{"compound": "(0001) surface of ruthenium with every fcc hollow occupied by one hydrogen atom", "system": "surface Ru atom (bonded to 2 H and 9 Ru; level with the adsorbate-free surface's top heavy atom) beside intact adsorbed Hf(NMe2)4, θ = 0.99 nm⁻²", "method": "r2SCAN+rVV10", "remark": "partly dissociated, with a bond stretched by over 18%; a bond of the surface opens", "shortest Ru–H bond [Å]": 1.88, "maximum Ru–H bond length [Å]": 1.89, "shortest Ru–Ru bond [Å]": 2.59, "longest Ru–Ru bond length [Å]": 2.72}